First-principles data

Compound & Symmetry & System & Method & Remark & Result & measured \\
\hline
tetragonal YZnAsO & P4/nmm, no. 129 & - & DFT-LDA & doubtful: it includes the strain energy of another functional's geometry & heat of formation -1.98 eV atom⁻¹ & - \\
monoclinic Bi2Sb2Se3Te3 & C2/m, no. 12 & - & revPBE+D3 & doubtful: it includes the strain energy of another functional's geometry & alloy formation enthalpy from the C2/m parent compounds Sb4Se3Te3 and Bi4Se3Te3 -3.374 meV atom⁻¹ & - \\
trigonal BeZnO2 & P3m1, no. 156 & Cu substituting for Be (Cu_Be), 1 in 9 & PET-OMat-S (machine-learned potential) & - & energy of substitution 4.28 eV & - \\
SnGeS2 & Cm & - & SevenNet-l3i5 (machine-learned potential) & doubtful: it relaxed to a cell whose proportions differ from the given one's by over 8% & heat of formation -0.32 eV atom⁻¹ & - \\
ordered Hf0.5Ti0.5Si & - & film with its surfaces parallel to the (010) planes, about 10 Å thick (on the ordered crystal's own axes), with Ta for the outermost Hf & RPBE & - & density of states within about 0.2 eV of the Fermi energy 0.653 states/eV per atom; spin polarization ratio near the Fermi energy -10.72 %; highest spin magnetic moment among all atomic sites 0.222 Bohr magnetons & - \\
Ag2InGaTe4 & I-4 & - & r2SCAN meta-GGA & - & volume per atom 32.4 Å³ per atom & - \\
monoclinic ordered GeAs0.5P0.5 & Cm, no. 8 & - & MACE-MPA-0+D3(BJ) (machine-learned potential) & - & heat of formation -0.01 eV atom⁻¹ & - \\
In2GaSb3 & P3m1 & neutral Sb vacancy (next to 3 Ga and 1 In), 24-atom cell & PBE+D3(BJ) & doubtful & density of states within about 0.4 eV of the Fermi energy 0.170 states/eV per atom & - \\
rhombohedral GeTiSn2O8 & R3m, no. 160 & - & MS2 & doubtful: it includes the strain energy of another functional's geometry & alloy formation enthalpy from the R3m parent compounds GeTi3O8 and GeSn3O8 -11.96 meV atom⁻¹ & - \\
Sr2ZnWO6 & Fm-3m & - & DFT (PBEsol) & - & static relative permittivity 52.1 & Sr(Zn0.5W0.5)O3 (alloy, P21/c): static permittivity 27.5 (ceramic, at microwave frequency) \\
monoclinic Cu3Al4 & C2/m, no. 12 & neutral Al vacancy (V_Al) (next to 7 Al and 5 Cu), 35-atom cell, Al-rich & MACE-MPA-0 (machine-learned potential) & - & E_form 0.33 eV & - \\
ScSbSe2Te & - & atomically thin sheet & DFT (PBE) & doubtful & ionization potential 4.62 eV & - \\
TiMoS4 & P-6m2 & neutral Mo-on-Ti antisite, 24-atom cell & DFT-LDA & - & density of states within about 0.4 eV of the Fermi energy 0.344 states/eV per atom & - \\
orthorhombic WIrO4 & Cmmm, no. 65 & (010) surface, 6.7 Å film & DFT (PBEsol) & - & E_surf 1.21 J m-2 & - \\
alpha-quartz-type BeF2 & - & (0001) surface, 10.6 Å film & DFT-LDA & - & conduction band minimum below the vacuum level 2.63 eV & - \\
WCrO6 & P4cc & - & r2SCAN meta-GGA & doubtful: it includes the strain energy of another functional's geometry & heat of formation -1.80 eV atom⁻¹ & - \\
monoclinic ZnSnAsP & Cc, no. 9 & (010) surface, 8.1 Å film & PET-MAD-S 1.6+D3(BJ) (machine-learned potential) & - & E_surf 0.88 J m-2 & - \\
TlIn3SbBi3 & Amm2 & Zn substituting for In (4-fold site), 8.33% Zn & PW91 & - & density of states within about 0.4 eV of the Fermi energy 0.430 states/eV per atom & - \\
Pt2Mo-type VNi2 & Immm & (010) surface, 7.0 Å film & PW91 & - & calculated energy band gap 0.00 eV & - \\
rhombohedral TiSiC2 & R3m, no. 160 & (11-20) surface, 4.8 Å film & PET-MAD-S 1.6 (machine-learned potential) & - & E_surf 2.17 J m-2 & - \\
orthorhombic PdNiSi2 & Pmn2_1, no. 31 & (010) surface, 16.1 Å film & DFT (PBEsol) & - & E_surf 1.94 J m-2 & - \\
orthorhombic Ni3Fe & Pmmn, no. 59 & - & DFT (PBEsol) & - & net spin moment 1.12 μB per atom & Ni3Fe (Cu3Au type, Pm-3m): saturation moment per atom 1.2 μB (0 K, ordered state) \\
KAu4Ge2 & I4/mcm & - & WC & doubtful & density of states within about 0.4 eV of the Fermi energy 0.319 states/eV per atom & - \\
orthorhombic K2PtS2 & Immm, no. 71 & (010) surface, 6.9 Å film & DFT-LDA & - & conduction band minimum below the vacuum level 2.80 eV & - \\